clean (111) facet of Cu, dicarbonyl(cyclopentadienyl)cobalt adsorbed on a full inhibitor layer of acetylacetone (enol) (bound by Hacac → C5H7O2* + ½ H2; 2.7 per nm²), less one molecule per cell,, slab cell with a surface area of 1.48 nm² | rev-vdW-DF2//r2SCAN+rVV10 (remark: not checked against measurements; the inhibitors move aside, over an unknown barrier) | molecular ΔE_ads (negative for binding) -0.87 eV
clean (0001) facet of Ru, bis(1-dimethylamino-2-propoxo)nickel adsorbed, slab cell with a surface area of 1.57 nm² | r2SCAN+rVV10 (remark: the adsorbed molecule has a nearly broken bond) | molecular ΔE_ads (negative for binding) -3.47 eV
amorphous HfO2 with 6.7 OH per nm², (cyclopentadienyl)tris(dimethylamido)zirconium adsorbed on a full inhibitor layer of (dimethylamino)trimethylsilane (bound by SiMe3(NMe2) + H* → SiC3H9* + C2H7N; 2.5 per nm²), less one molecule per cell,, 1.19 nm² cell | HSE06-D3(BJ)//r2SCAN+rVV10 (remark: not checked against measurements; one patch of a glass that a learned potential made) | molecular ΔE_ads (negative for binding) -1.31 eV
disordered RuO2 layer on Ru(0001), with 3.8 OH per nm² (a model of ruthenium's native oxide), carrying the product of O-H* + MoOCl4 → O-MoOCl3* + HCl, H2 adsorbed, 1.57 nm² cell | optB88-vdW//r2SCAN+rVV10 (remark: not checked against measurements; its electronic state is in doubt; one patch of a glass that a learned potential made) | molecular ΔE_ads (negative for binding) -0.11 eV